Simulation summary

formula; system; method; remark; lowest segregation energy, referenced to an interstitial site in bulk Ir (negative values favour segregation) [eV]
fcc Ir Σ5 (001) twist grain boundary containing H; one solute atom per 0.74 nm²; DFT-PBEsol; the same calculation in r2SCAN missed its lab check; -0.63